Simulation summary

Crystal & Space group & Theory & Result \\
\hline
intermetallic Hf$_2$Ir$_3$In$_2$ & R$\bar{3}$m, #166 & r2SCAN & In 5p orbital occupancy per atom 2.2; centroid of the occupied In 5p PDOS (E$_F$ = 0) -3.66 eV \\
Sc3Ru2Sn & P4/mmm & r2SCAN & Sn 5p orbital occupancy per atom 3.0; centroid of the occupied Sn 5p PDOS (E$_F$ = 0) -3.11 eV \\
Cs2GeO2S & C2/m & r2SCAN+rVV10 & O 2p orbital occupancy per atom 5.1; DOS-weighted average of E − E$_{VBM}$ over occupied O 2p states -2.05 eV; S 3p orbital occupancy per atom 5.0; DOS-weighted average of E − E$_{VBM}$ over occupied S 3p states -0.83 eV \\
Ba$_2$Ag$_3$GaGe$_4$ (barium silver gallium germanide) & P$\bar{4}$m2, #115 & r2SCAN & Ba 5p orbital occupancy per atom 6.0; centroid of the occupied Ba 5p PDOS (E$_F$ = 0) -13.48 eV; Ag 4d orbital occupancy per atom 9.8; centroid of the occupied Ag 4d PDOS (E$_F$ = 0) -5.10 eV; Ga 4s orbital occupancy per atom 1.2; centroid of the occupied Ga 4s PDOS (E$_F$ = 0) -6.36 eV \\
KNa$_2$RhH$_6$ (potassium sodium rhodium hydride) & P$\bar{3}$m1, #164 & r2SCAN & K 3p orbital occupancy per atom 6.0; DOS-weighted average of E − E$_{VBM}$ over occupied K 3p states -13.12 eV; Rh 4d orbital occupancy per atom 8.4; DOS-weighted average of E − E$_{VBM}$ over occupied Rh 4d states -0.89 eV; H 1s orbital occupancy per atom 1.3; DOS-weighted average of E − E$_{VBM}$ over occupied H 1s states -1.79 eV \\
BaPbCd$_2$F$_8$ (barium lead cadmium fluoride) & I$\bar{4}$m2, #119 & r2SCAN & Ba 5p orbital occupancy per atom 5.9; DOS-weighted average of E − E$_{VBM}$ over occupied Ba 5p states -9.53 eV; Pb 6s orbital occupancy per atom 1.9; DOS-weighted average of E − E$_{VBM}$ over occupied Pb 6s states -4.34 eV; Pb 6p orbital occupancy per atom 0.7; DOS-weighted average of E − E$_{VBM}$ over occupied Pb 6p states -3.26 eV \\
Hf$_3$Rh$_2$CuGaAl$_2$ & Amm2, #38 & r2SCAN & Hf 5d orbital occupancy per atom 3.0; centroid of the occupied Hf 5d PDOS (E$_F$ = 0) -2.77 eV; Rh 4d orbital occupancy per atom 8.3; centroid of the occupied Rh 4d PDOS (E$_F$ = 0) -3.20 eV; Cu 3d orbital occupancy per atom 9.6; centroid of the occupied Cu 3d PDOS (E$_F$ = 0) -4.09 eV \\
Mg3Ni4Ga2 & C2/m & r2SCAN & Ni 3d orbital occupancy per atom 9.0; centroid of the occupied Ni 3d PDOS (E$_F$ = 0) -1.78 eV; Ga 4s orbital occupancy per atom 1.4; centroid of the occupied Ga 4s PDOS (E$_F$ = 0) -7.06 eV; Ga 4p orbital occupancy per atom 3.0; centroid of the occupied Ga 4p PDOS (E$_F$ = 0) -3.37 eV \\
double perovskite Ba$_2$MnMoO$_6$ & - & r2SCAN+U & O 2p orbital occupancy per atom 5.1; DOS-weighted average of E − E$_{VBM}$ over occupied O 2p states -3.12 eV \\
intermetallic SrPd$_9$Al$_2$ & I4$_1$/amd, #141 & r2SCAN & Pd 4d orbital occupancy per atom 9.4; centroid of the occupied Pd 4d PDOS (E$_F$ = 0) -2.72 eV; Al 3p orbital occupancy per atom 2.0; centroid of the occupied Al 3p PDOS (E$_F$ = 0) -3.79 eV \\
Tl$_4$AgPu$_3$S$_8$ (thallium silver plutonium sulfide) & R$\bar{3}$m, #166 & r2SCAN+rVV10 & Pu 5f orbital occupancy per atom 5.1; centroid of the occupied Pu 5f PDOS (E$_F$ = 0) -1.50 eV; S 3p orbital occupancy per atom 4.5; centroid of the occupied S 3p PDOS (E$_F$ = 0) -2.77 eV \\
Sc$_3$As$_2$P & P$\bar{3}$m1, #164 & r2SCAN & Sc 3d orbital occupancy per atom 1.8; As 4s orbital occupancy per atom 1.6; centroid of the occupied As 4s PDOS (E$_F$ = 0) -10.65 eV; As 4p orbital occupancy per atom 4.1; centroid of the occupied As 4p PDOS (E$_F$ = 0) -2.55 eV; P 3p orbital occupancy per atom 4.1 \\
ThBC & P4$_1$22, #91 & r2SCAN & Th 6d orbital occupancy per atom 2.3; Th 5f orbital occupancy per atom 0.6; centroid of the occupied Th 5f PDOS (E$_F$ = 0) -2.04 eV; B 2p orbital occupancy per atom 2.3; C 2p orbital occupancy per atom 3.1; centroid of the occupied C 2p PDOS (E$_F$ = 0) -3.17 eV \\
Tl2H2Se & C2/m & r2SCAN+rVV10 & Tl 6s orbital occupancy per atom 1.8; DOS-weighted average of E − E$_{VBM}$ over occupied Tl 6s states -4.83 eV; Tl 6p orbital occupancy per atom 1.0; H 1s orbital occupancy per atom 1.0; DOS-weighted average of E − E$_{VBM}$ over occupied H 1s states -6.72 eV; Se 4p orbital occupancy per atom 4.5 \\
Pd$_8$GaTe$_2$ (palladium gallium telluride) & C2/m, #12 & r2SCAN & Pd 4d orbital occupancy per atom 9.3; centroid of the occupied Pd 4d PDOS (E$_F$ = 0) -2.83 eV; Ga 4s orbital occupancy per atom 1.2; centroid of the occupied Ga 4s PDOS (E$_F$ = 0) -7.16 eV; Ga 4p orbital occupancy per atom 2.1; centroid of the occupied Ga 4p PDOS (E$_F$ = 0) -3.61 eV \\
Ba$_2$CuZrSe$_5$ (barium copper zirconium selenide) & Cmc2$_1$, #36 & r2SCAN+rVV10 & Ba 5p orbital occupancy per atom 6.0; centroid of the occupied Ba 5p PDOS (E$_F$ = 0) -12.42 eV; Cu 3d orbital occupancy per atom 9.6; centroid of the occupied Cu 3d PDOS (E$_F$ = 0) -2.30 eV; Zr 4d orbital occupancy per atom 2.6; Se 4p orbital occupancy per atom 5.0 \\
Ag$_3$V$_4$S$_8$ (silver vanadium sulfide) & Cm, #8 & r2SCAN & Ag 4d orbital occupancy per atom 9.8; DOS-weighted average of E − E$_{VBM}$ over occupied Ag 4d states -3.87 eV; V 3d orbital occupancy per atom 3.7; DOS-weighted average of E − E$_{VBM}$ over occupied V 3d states -2.19 eV; S 3p orbital occupancy per atom 4.7; DOS-weighted average of E − E$_{VBM}$ over occupied S 3p states -3.50 eV \\
VMoIrSi (vanadium molybdenum iridium silicide) & F$\bar{4}$3m, #216 & r2SCAN & Si 3p orbital occupancy per atom 2.8; centroid of the occupied Si 3p PDOS (E$_F$ = 0) -5.01 eV \\
CaFeO$_2$I & C2/m, #12 & r2SCAN+U & Fe 3d orbital occupancy per atom 5.7; DOS-weighted average of E − E$_{VBM}$ over occupied Fe 3d states -6.41 eV; O 2p orbital occupancy per atom 5.2; DOS-weighted average of E − E$_{VBM}$ over occupied O 2p states -3.47 eV; I 5p orbital occupancy per atom 5.7; DOS-weighted average of E − E$_{VBM}$ over occupied I 5p states -1.52 eV \\
intermetallic TiNi$_4$Pt & F$\bar{4}$3m, #216 & r2SCAN & Ti 3d orbital occupancy per atom 2.9; centroid of the occupied Ti 3d PDOS (E$_F$ = 0) -2.35 eV; Ni 3d orbital occupancy per atom 8.8; centroid of the occupied Ni 3d PDOS (E$_F$ = 0) -2.06 eV; Pt 5d orbital occupancy per atom 9.0; centroid of the occupied Pt 5d PDOS (E$_F$ = 0) -3.58 eV \\
InPuBr4 & C2/c & r2SCAN+U & Br 4p orbital occupancy per atom 5.3; DOS-weighted average of E − E$_{VBM}$ over occupied Br 4p states -2.37 eV \\
La$_2$Pt$_4$GaAs$_3$ (lanthanum platinum gallium arsenide) & P$\bar{4}$m2, #115 & r2SCAN & Ga 4s orbital occupancy per atom 1.2; centroid of the occupied Ga 4s PDOS (E$_F$ = 0) -6.77 eV; Ga 4p orbital occupancy per atom 2.1; centroid of the occupied Ga 4p PDOS (E$_F$ = 0) -3.48 eV; As 4s orbital occupancy per atom 1.6; centroid of the occupied As 4s PDOS (E$_F$ = 0) -11.97 eV \\
TlMg$_4$Mn$_6$O$_{15}$ (thallium magnesium manganese oxide) & R32, #155 & r2SCAN+U & Tl 6s orbital occupancy per atom 1.9; DOS-weighted average of E − E$_{VBM}$ over occupied Tl 6s states -3.73 eV; Tl 6p orbital occupancy per atom 0.5; DOS-weighted average of E − E$_{VBM}$ over occupied Tl 6p states -3.67 eV; Mn 3d orbital occupancy per atom 4.9; DOS-weighted average of E − E$_{VBM}$ over occupied Mn 3d states -4.13 eV \\
La3Zn3Ge2SbO14 & P321 & r2SCAN & Ge 4s orbital occupancy per atom 0.5; DOS-weighted average of E − E$_{VBM}$ over occupied Ge 4s states -6.95 eV; Ge 4p orbital occupancy per atom 1.0; DOS-weighted average of E − E$_{VBM}$ over occupied Ge 4p states -4.08 eV; Sb 5s orbital occupancy per atom 0.7; DOS-weighted average of E − E$_{VBM}$ over occupied Sb 5s states -7.50 eV \\